Calculated properties

PBEsol ΔSCF on r²SCAN+rVV10 geometries run on clean Rh(111) surface, surface Rh atom (bonded to 9 Rh, and to 2 O of the adsorbate; 0.1 Å above the adsorbate-free surface's top heavy atom; one of 2 alike) beside intact adsorbed RuO4, at a coverage of 1.01/nm² (remark: its lab check passed, but had no case like this; partly dissociated, with a bond stretched by over 18%; at best metastable, as a reacted form is lower) finished: rhodium 3d5/2 electron binding energy below the Fermi level after calibration against a single experimental peak = 307.39 eV, XPS chemical shift of Rh 3d5/2 from the substrate component = 0.17 eV